Calculated properties

- Pd2AgZn (space group Fm-3m): r2SCAN+rVV10 volume 15 Å^3/atom
- Cd2ZnSe3 (space group Cc): r²SCAN volume 27 Å^3/atom
- MoPt3Zn2 (space group P4/mmm): r²SCAN heat of formation -0.5 eV/atom
- CuAg (space group P-3m1): HSE (remark: doubtful) mean carrier speed at the Fermi energy 13.63 10⁵ m/s
- PdCuSb2 (space group P-3m1): SevenNet-l3i5 (machine-learned potential) volume 20 Å^3/atom
- C2BrNO (space group P-1), pressurized to 4.5 GPa: SevenNet-l3i5+D3(BJ) (machine-learned potential) volume 15 Å^3/atom
- Mn3SnGe2 (space group P6/mmm): HSE12s (remark: doubtful: it relaxed to a cell whose proportions differ from the given one's by over 8%) calculated band gap Eg 0.0 eV
- HfZr3Ta4N4 (space group I4mm): r²SCAN heat of formation -1.3 eV/atom
- MoSeTe (space group R3m): vdW-DF-cx lowest q = 0 optical phonon frequency ν_opt (minus sign if imaginary) 137.6 1/cm
- Mg4S2SeTe (space group I-42m): r²SCAN volume 26 Å^3/atom
- Fe5SiAs (space group P4/mmm), biaxially strained by -2% in the (001) plane: DFT-LDA net magnetization 1.2 μ_B/atom
- CaLaPdCu (space group F-43m): HSE12 density of electronic states g(E) within roughly 0.2 eV on either side of the Fermi level 0.459 states/eV per atom, mean carrier speed at the Fermi energy 6.910 10⁵ m/s
- ZnAl2SeTe3 (space group P1), uniaxially strained by -1.5% along [001]: HSE calculated lowest direct band-gap energy E_dir 2.518 eV
- cristobalite-type BAsO4 (space group I-4), biaxially strained by -2.4% in the (110) plane: RS-DDH calculated band gap Eg 8.2 eV
- Hg2GeTe4 (space group I-4): optB88-vdW volume 35 Å^3/atom
- CdSnS2 (space group P4/mmm): PET-OMat-S (machine-learned potential) (remark: doubtful: it includes the strain energy of another functional's geometry) heat of formation -0.4 eV/atom